Calculated properties

Calculations on a gallium atom occupying a zirconium lattice site (GaZr) in monoclinic zirconium oxide (charge 0, spin 1/2, about C1 symmetry, nucleus: Zr with 7 O at 2.03 to 2.28 Å, 2.28 Å from the atom with the most spin) with DD-PBE0 on HSE06 geometries (remark: a lower, rearranged state exists; the sign means little, as η is near 1) yield a quadrupole interaction constant eQV_zz/h for zirconium-91 of -27.1 MHz.